Compound, Space group, Theory, Result
ScZrRh6, P6_3/mmc, r2SCAN, ρλ along the worst axis 10.2 ×10⁻¹⁶ Ω m²
Zr2AuGe2, P4/mbm, r2SCAN, ρλ along the worst axis 46.9 ×10⁻¹⁶ Ω m²
Sc2Ir3Al, P6_3/mmc, r2SCAN, ρλ along the worst axis 25.7 ×10⁻¹⁶ Ω m²
Mg3Ag5, P4/mmm, r2SCAN, ρλ along the worst axis 12.2 ×10⁻¹⁶ Ω m²
Rh6IrCu, C2/m, r2SCAN, ρλ along the worst axis 9.14 ×10⁻¹⁶ Ω m²
ScHfZr2N, P4/mmm, r2SCAN, ρλ along the worst axis 18.6 ×10⁻¹⁶ Ω m²
LaIr3Ge2, P6/mmm, r2SCAN, ρλ along the worst axis 38.6 ×10⁻¹⁶ Ω m²
Ca4Cu5Sn3, Cm, r2SCAN, ρλ along the worst axis 72.7 ×10⁻¹⁶ Ω m²
Ca2PdCu4Ga3, P-4m2, r2SCAN, ρλ along the worst axis 18.1 ×10⁻¹⁶ Ω m²
CaCo2As2, P4/nmm, r2SCAN, ρλ along the worst axis 43.8 ×10⁻¹⁶ Ω m²
Ca3Zn2Sn4, C2/m, r2SCAN, ρλ along the worst axis 79.0 ×10⁻¹⁶ Ω m²
LaY2AlN, P4/mmm, r2SCAN, ρλ along the worst axis 25.6 ×10⁻¹⁶ Ω m²
sudovikovite (platinum diselenide), -, r2SCAN+rVV10, ρλ along the worst axis 210 ×10⁻¹⁶ Ω m²
Ca2Pt6AsP, Pmmn, r2SCAN, ρλ along the worst axis 24.8 ×10⁻¹⁶ Ω m²
Hf6PdCu, I4/mmm, r2SCAN, ρλ along the worst axis 22.4 ×10⁻¹⁶ Ω m²
TmCoGa5, P4/mmm, r2SCAN, ρλ along the worst axis 26.7 ×10⁻¹⁶ Ω m²
Pd7Al2Sn, I4/mmm, r2SCAN, ρλ along the worst axis 17.9 ×10⁻¹⁶ Ω m²
ScMg2Au2, Pmmn, r2SCAN, ρλ along the worst axis 19.1 ×10⁻¹⁶ Ω m²
Ag2Au8Ge, P4/mmm, r2SCAN, ρλ along the worst axis 11.3 ×10⁻¹⁶ Ω m²
SrAu2Si2, P4/nmm, r2SCAN, ρλ along the worst axis 20.7 ×10⁻¹⁶ Ω m²
Ce5AcN6, C2/m, r2SCAN, ρλ along the worst axis 25.1 ×10⁻¹⁶ Ω m²; transport spin polarization Pt -61 %
Ca2Ag2Ga, Immm, r2SCAN, ρλ along the worst axis 37.8 ×10⁻¹⁶ Ω m²
Nb4RhPt3, P4/mmm, r2SCAN, ρλ along the worst axis 13.9 ×10⁻¹⁶ Ω m²
Pd8Sn2Sb, C2/m, r2SCAN, ρλ along the worst axis 16.3 ×10⁻¹⁶ Ω m²